Calculated properties

Within r2SCAN+U+rVV10, a (111)-oriented In<sub>2</sub>MnI<sub>4</sub> surface in I-42m, No. 121 is found to have a surface energy of 0.1 J m-2.
Mg2GeTe4 in Fd-3m was studied in r2SCAN+rVV10, where its modulus of rigidity equals 13 GPa and its modulus of elasticity equals 37 GPa.